Simulation summary

| Formula | Space group | Method | Intensity reflection coefficient at 450 nm [%] | Intensity reflection coefficient at 550 nm [%] | Intensity reflection coefficient at 633 nm [%] | Intensity reflection coefficient at 650 nm [%] |
|---|---|---|---|---|---|---|
| PdPt4InGe | P4/mmm | r²SCAN | 62 | 58 | 59 | 59 |
| cubic Ti4Zn2N | Fd-3m | r²SCAN | 57 | 54 | 50 | 51 |
| tetragonal MgRhPd6 | P4/mmm | r²SCAN | 64 | 67 | 70 | 70 |
| Mn4Co3Pt | Pmmm | r²SCAN | 53 | 48 | 44 | 43 |